Simulation summary

Mn3Li2S4 in Pban, no. 50 by r2SCAN+rVV10 -> energy of formation -1.14 eV/atom
In2Se2S in Cm by DFT-r2SCAN -> electronic permittivity by r2SCAN 7.67
PtSr2Se in Fm-3m, no. 225 by r2SCAN+rVV10 -> energy of formation -1.37 eV/atom
PtNi3 in R-3m, no. 166 by DFT-r2SCAN -> net moment 0.70 μB/atom; vs observed: Ni0.75Pt0.25 (alloy): saturation moment per atom 0.44 μB
Pt2ZnAl in Fm-3m by DFT-r2SCAN -> volume 14.3 Å³/atom
MgP2O6 in C2/c by PBE0 -> calculated least direct gap 8.64 eV, density 2.82 g/cm³, energy above competing phases -36 meV/atom; vs observed: MgP2O6 (amorphous): density 2.43 g/cm³ (melt-quenched glass)
AgAl3Te5 in P-4 by r2SCAN+rVV10 -> density 4.97 g/cm³, energy above competing phases 101 meV/atom, cohesive energy 3.36 eV/atom
tellurium(II) bromide (TeBr2) in P21/c, no. 14 by r2SCAN+rVV10 -> calculated least direct gap 1.24 eV